Simulation summary

At the r2SCAN+rVV10//rev-vdW-DF2 level, the reaction of adsorbed Mo(CH₂CHCH₂) with adsorbed O to give adsorbed Mo and adsorbed CH₂CH(CH₂)O on the (110) surface of molybdenum (remark: the same calculation in rev-vdW-DF2 missed its lab check; only an estimate, as no saddle converged) shows an energy barrier measured from the isolated adsorbed reactants of 2.08 eV. According to rev-vdW-DF2, the reaction Ru(Me-amd)2(CO)2* + O* → Ru(Me-amd)(CO)2* + CH3NC(CH3)(O)NCH3* on Ru(10-15) (Me-amd: N,N'-dimethylacetamidinate) (remark: this method missed its lab check; a much lower path may exist; only an estimate, as no saddle converged; further bonds break past the saddle) has an energy barrier measured from the isolated adsorbed reactants of 2.60 eV.